{"compound": "GaN", "system": "Li on the Ga site complexed with Zn on the Ga site, charge -1, spin 1, about Cs symmetry, nucleus: Zn with 4 N at 2.00 to 2.03 Å, part of the defect, 3.29 Å from the atom with the most spin", "method": "r2SCAN on HSE06 geometries", "remark": "the isotropic part lacks core polarization", "isotropic ⁶⁷Zn hyperfine coupling a [MHz]": -13.8, "axial ⁶⁷Zn hyperfine coupling b (A∥ = a + 2b) [MHz]": -2.22}